Computed values

## a-InGaO (In:Ga = 3:1), O atom (neighbours Ga at 1.88 Å (which has 4 O), In at 2.06 Å (6 O), In at 2.10 Å (5 O)), pristine, quenched model 4, 1 eV broadening, energies calibrated against the measured ZnO peak
r2SCAN with half a core hole results
remark: not checked against measurements; a learned potential made the glass
X-ray absorption cross-section σ at O K-edge peak 1 of 3: 1.07 Mb
X-ray absorption cross-section σ at the 2nd of 3 O K-edge peaks: 1.01 Mb
oxygen K-edge X-ray absorption cross section at peak 3 of 3: 0.47 Mb